| Compound | System | Method | Remark | Harmonic frequency [cm⁻¹] |
|---|---|---|---|---|
| low-cristobalite SiO$_2$(101) (single-silanol coverage: 4.9 nm⁻²) | band of the bend of OH bonded to Si (mixed with the Si-O stretch of OH bonded to Si; the higher in wavenumber of 2 such; one mode per cell) at the reacting site after the step O-HfI3* + H2S → O-HfI2(SH)* + HI (earlier: HfI4 binds at O-H and loses I as HI), 1.6 nm² supercell | DFT-PBEsol | such values missed their lab check in r2SCAN+rVV10; the product may have lower forms | 1001 |